{"compound": "WCrOs", "space_group": "Imma", "method": "r2SCAN meta-GGA", "mean atomic volume [Å³/atom]": 14}
{"compound": "orthorhombic Mg3HfTi2Ag6", "space_group": "Cmmm", "system": "uniaxial [100] strain of -2%", "method": "MACE-MPA-0 (machine-learned potential)", "remark": "doubtful: it relaxed to a cell whose proportions differ from the given one's by over 8%", "mean atomic volume [Å³/atom]": 18}
{"compound": "trigonal HgAsSb", "space_group": "P3m1", "system": "(0001)-plane biaxial strain: -1%", "method": "SevenNet-0+D3(BJ) (machine-learned potential)", "mean atomic volume [Å³/atom]": 25}
{"compound": "LiLuS2", "space_group": "R-3m", "system": "-3% biaxial strain in the (0001) plane", "method": "r2SCAN meta-GGA", "mean atomic volume [Å³/atom]": 19}
{"compound": "monoclinic Mo5Co3Ni2", "space_group": "Cm", "system": "at 10 GPa", "method": "DFT (PBEsol)", "mean atomic volume [Å³/atom]": 12}
{"compound": "orthorhombic FeAu2In", "space_group": "Pmmm", "method": "r2SCAN meta-GGA", "mean atomic volume [Å³/atom]": 17}
{"compound": "Ga3S4", "space_group": "C2/m", "method": "r2SCAN meta-GGA", "mean atomic volume [Å³/atom]": 19}
{"compound": "BaSiO3", "space_group": "R-3m", "method": "r2SCAN meta-GGA", "mean atomic volume [Å³/atom]": 12}
{"compound": "monoclinic La2Sc4As2S", "space_group": "Cm", "system": "(001)-plane biaxial strain: -0.8%", "method": "HSE06 hybrid DFT", "mean atomic volume [Å³/atom]": 24}
{"compound": "MgTaCo4Ga2", "space_group": "P4/mmm", "system": "+1.5% uniaxial strain along [110]", "method": "SevenNet-0 (machine-learned potential)", "mean atomic volume [Å³/atom]": 13}
{"compound": "orthorhombic PdPb", "space_group": "Cmcm", "method": "WC", "mean atomic volume [Å³/atom]": 22}
{"compound": "hexagonal CsY2TlS4", "space_group": "P-6m2", "method": "DFT (PBEsol)", "mean atomic volume [Å³/atom]": 26}